Task: estimate the DD-PBE0 on HSE06 geometries result for the (Sn_Ga–V_Ga) defect complex in gallium arsenide (GaAs) (charge 0, spin 1, about Cs symmetry, nucleus: As with 3 Ga at 2.44 to 2.46 Å, with the most spin) (remark: probably depends on the cell's size; rough, as it's sensitive to the k-mesh).
Answer: quadrupole coupling eQVzz/h of ⁷⁵As 39.6 MHz